Within hybrid DFT (HSE06), NiCN2 in P63/mmc (on the lattice of PbCN2) is found to have a calculated VBM–CBM gap of 1.45 eV.